Computed values

When the etch step CF3I(g) → I and CF3, at the surface (CF3I breaking its C-I bond) on monolayer MoS₂ with one in 16 top-layer S atoms missing (1.40 nm² supercell) is calculated with r²SCAN+rVV10 (remark: its k-points omit Γ, so the gap may be too wide), the theoretical Eg of the thin slab before reaction, surface states included is 1.22 eV and the theoretical gap between the highest occupied and lowest unoccupied levels of the thin slab with adsorbed products, including surface states is 1.01 eV.
When the etch step SF4(g) → 3 F (each on 1 Si) + SF (on 1 N), with the surface's Si-N parted, and Si-N and Si-N formed (SF4 breaking its S-F bond) on pristine β-Si₃N₄(0001) (1.50 nm² supercell) is calculated with HSE06-D3(BJ)//r²SCAN+rVV10 (remark: the surface is metastable, as it has a lower form), the theoretical Eg of the thin slab before reaction, surface states included is 3.77 eV, the highest occupied level of the slab relative to the vacuum level before reaction is -6.76 eV, the pre-reaction lowest unoccupied energy level of the slab with respect to vacuum is -2.99 eV and the theoretical gap between the highest occupied and lowest unoccupied levels of the thin slab with adsorbed products, including surface states is 1.62 eV.
When the etch step (*N)(*O)2SiF + HF(g) + HF(g) → (*N)(*O)SiF2 + *OH + HF(g) (HF breaking the Si-O back bond, with a second HF as the proton's relay) on amorphous Si₂N₂O surface bearing 1.7 NH₂ groups, 3.4 OH groups and 3.4 NH groups per square nanometer (Si with F at 1.59 Å, O at 1.62 and 1.62 Å and N at 1.70 Å in the initial state, 1.62 Å bond ruptured, 1.18 nm² per cell) is calculated with HSE06-D3(BJ)//r²SCAN+rVV10 (remark: one patch of a glass that a learned potential made; one site of one small amorphous model; the surface is metastable, as it has a lower form), the theoretical Eg of the thin slab before reaction, surface states included is 5.27 eV, the highest occupied level of the slab relative to the vacuum level before reaction is -6.69 eV, the pre-reaction lowest unoccupied energy level of the slab with respect to vacuum is -1.42 eV and the theoretical band gap of the thin slab at the transition state, including surface states is 5.34 eV.
When the reaction O-BCl2* + H2O2 → O-BCl(OOH)* + HCl (co-reactant's ligand exchange; following O-H* + BCl3 → O-BCl2* + HCl; the grafted B is bonded to one O of the surface) on α-cristobalite SiO2(101) with 4.9 single silanols per nm² (1.63 nm² cell) is calculated with HSE06-D3(BJ)//r²SCAN+rVV10, the theoretical thin-slab Eg including surface states prior to reaction is 7.48 eV, the highest occupied level of the slab relative to the vacuum level before the reaction is -8.95 eV, the lowest unoccupied energy level of the starting slab with respect to vacuum is -1.47 eV, the theoretical thin-slab band gap including surface states at the transition state is 6.62 eV, the theoretical post-reaction bandgap of the thin slab with surface states included and any volatile product desorbed is 6.78 eV and the slab HOMO energy vs. vacuum after reaction (any gas-phase product removed) is -8.36 eV.
We ran HSE06-D3(BJ)//r²SCAN+rVV10 on the reaction Zr(NMe2)4 → Zr(NMe2)3* + NMe2* (dissociative adsorption) on bare monoclinic ZrO2(-111) (1.33 nm² cell) and found that its theoretical thin-slab Eg including surface states prior to reaction is 5.25 eV, its highest occupied level of the slab relative to the vacuum level before the reaction is -7.57 eV and its lowest unoccupied energy level of the starting slab with respect to vacuum is -2.32 eV.
When the reaction O-H* + InCp → O-In* + CpH (first ligand exchange) on α-Al₂O₃(0001) bearing 15.3 bridging OH per nm² (hydroxylated) (1.37 nm² surface cell) is calculated with HSE06-D3(BJ)//r²SCAN+rVV10, the theoretical thin-slab Eg including surface states prior to reaction is 5.65 eV, the highest occupied level of the slab relative to the vacuum level before the reaction is -6.32 eV, the lowest unoccupied energy level of the starting slab with respect to vacuum is -0.67 eV, the theoretical thin-slab band gap including surface states at the transition state is 4.60 eV, the theoretical post-reaction bandgap of the thin slab with surface states included and any volatile product desorbed is 4.35 eV and the slab HOMO energy vs. vacuum after reaction (any gas-phase product removed) is -5.44 eV.
We ran r²SCAN+rVV10 on the etch step NF3(g) → F (on 1 Si) + NF2 (on 1 Ge) (NF3 breaking its N-F bond) on clean Si₀.₅Ge₀.₅(100)-p(2×2) with buckled dimers (1.22 nm² supercell) (remark: its k-points omit Γ, so the gap may be too wide; one random arrangement of the alloy) and found that its theoretical Eg of the thin slab before reaction, surface states included is 0.57 eV, its theoretical band gap of the thin slab at the transition state, including surface states is 0.57 eV and its theoretical gap between the highest occupied and lowest unoccupied levels of the thin slab with adsorbed products, including surface states is 0.50 eV.